DFT results

| compound | space group | case | theory | remark | result | lab value |
|---|---|---|---|---|---|---|
| BaAu2O4 | I41/a | -1.2% uniaxial strain along [001] | r²SCAN | without LO-TO splitting | ω_max(Γ) 635 cm-1 | - |
| Mg4AgAl | I422 | - | r²SCAN | - | ΔH_f -0.1 eV/atom | - |
| WTi2TaC4 | R3m | on the lattice of WTi2VC4 | GGA-PBEsol | - | density of states within about 0.2 eV of the Fermi energy 0.314 states/eV per atom | - |
| orthorhombic In3Al2N4Sb | Imm2, #44 | - | r²SCAN | - | ΔH_f -0.4 eV/atom | - |
| monoclinic CuNiO2 | C2/m, #12 | - | PET-OMat-S (machine-learned potential) | - | lowest ω_opt(Γ) (< 0 if imaginary) 143.2 cm-1 | - |
| orthorhombic KLi2F3 | Immm, #71 | (010) plane strained biaxially by -0.8% | PET-MAD-S 1.6 (machine-learned potential) | - | lowest ω_opt(Γ) (< 0 if imaginary) 138.3 cm-1 | - |
| tetragonal RbBa2SbO | P4/mmm, #123 | fixed KBa2SbO cell | HSE | - | average nearest-neighbor distance 2.888 Å; mean bond length between the Rb site and its 2 nearest neighbours 2.636 Å | - |
| tetragonal Ta3W2Cu | P4/mmm, #123 | - | vdW-DF-C09 | - | density of states within about 0.2 eV of the Fermi energy 0.915 states/eV per atom | - |
| monoclinic ordered CdS0.5Se0.25Te0.25 | Cm, #8 | - | r²SCAN | - | mean atomic volume 29 Å^3/atom | - |
| cubic Mg2RuH6 | Fm-3m, #225 | - | BLYP | - | calculated band gap E_g 3.1 eV | - |
| monoclinic ordered Mo0.25W0.75 | P2/m, #10 | - | rMS-RPBEl | - | density of states within about 0.2 eV of the Fermi energy 0.469 states/eV per atom; avg. Fermi velocity v_F 7.578 10⁵ m/s | - |
| rhombohedral NiPt3Au4 | R-3m, #166 | - | MACE-MPA-0 (machine-learned potential) | - | VRH shear modulus G 43.61 GPa; Young's modulus E in the Hill approximation 121.1 GPa; C11 268.0 GPa; C12 159.1 GPa; C13 135.6 GPa; C33 240.2 GPa | - |
| Ag2HgO4 | I41/a | - | GGA-PBEsol | - | ΔH_f -0.2 eV/atom | - |
| tetragonal Ta3Tl | P4/mmm, #123 | at p = 1.5 GPa | vdW-DF3-opt1 | - | lowest ω_opt(Γ) (< 0 if imaginary) 107.2 cm-1 | - |
| monoclinic Ga3AlPBiAs2 | Pm, #6 | - | HSE | - | calculated band gap E_g 0.4 eV | - |
| tetragonal AgAuIn4 | P4/mmm, #123 | - | GGA-PBEsol | - | density of states within about 0.2 eV of the Fermi energy 0.372 states/eV per atom; direction-averaged ω_p 7.460 eV; ab-plane unscreened plasma frequency 7.499 eV; Drude plasma frequency for light polarized along c 7.380 eV; mean ρ_0 × λ over crystal directions 10.96 10⁻¹⁶ Ω m²; resistivity–mean free path product in the basal plane 10.83 10⁻¹⁶ Ω m² | - |
| rhombohedral As2S2Se | R-3m, #166 | - | HSE06+D3 | - | mean atomic volume 21 Å^3/atom | - |
| tetragonal Mo2PtNi | I4/mmm, #139 | - | PET-OMat-S (machine-learned potential) | - | bulk modulus 244 GPa | - |
| hexagonal cesium arsenate | P6_3, #173 | - | GGA-PBEsol | - | ΔH_f -1.7 eV/atom | Cs3AsO4 (phase not stated): formation enthalpy -1668.5 kJ/mol, or -2.1616 eV/atom (298.15 K) |
| monoclinic ordered Ge0.125Si0.875 | Cm, #8 | -2.4% biaxial strain parallel to (001), zero out-of-plane strain | GGA-PBEsol | - | calculated direct gap E_g,dir 0.789 eV | - |
| monoclinic AgZnGaS3 | Cm, #8 | - | PET-OMAD-S (machine-learned potential) | without LO-TO splitting | ω_max(Γ) 377 cm-1 | - |
| orthorhombic Mn5As | Cmmm, #65 | - | r²SCAN | doubtful: it relaxed to a cell whose proportions differ from the given one's by over 8% | ΔH_f 0.0 eV/atom | - |
| KBe4As3 | P4/mmm | - | GGA-PBEsol | - | Θ_D (elastic) 374.2 K | - |
| orthorhombic NbMo | Cmmm, #65 | - | CHGNet 0.3.0 (machine-learned potential) | - | mean atomic volume 17 Å^3/atom | - |